Simulation summary

HSE06 hybrid DFT run on diamond (C), zinc on a lattice site (Zn(C)), charge 0, spin 1, about C2v symmetry, nucleus: C with 4 C at 1.50 to 1.56 Å, 1.5 Å from the atom with the most spin, mean of 2 alike finished: isotropic HFCC for ¹³C = -6.30 MHz, axial component b of the carbon-13 hyperfine tensor (A∥ = a + 2b) = 1.29 MHz, site spin magnetisation (Voronoi-cell integration) = 0.011 electrons, s-projected spin magnetization within the atom's PAW sphere = -0.002 electrons, atomic p spin population ρp (PAW sphere) = 0.001 electrons
HSE06 hybrid DFT run on 3C-SiC, silver replacing silicon (Ag(Si)), 3C polytype, charge -1, spin 1, about C3v symmetry, nucleus: C with 3 Si at 1.81 Å and 1 Ag at 2.12 Å, 3.52 Å from the atom with the most spin finished: isotropic HFCC for ¹³C = -3.09 MHz, axial component b of the carbon-13 hyperfine tensor (A∥ = a + 2b) = -0.95 MHz, site spin magnetisation (Voronoi-cell integration) = 0.025 electrons, s-projected spin magnetization within the atom's PAW sphere = -0.001 electrons, atomic p spin population ρp (PAW sphere) = 0.011 electrons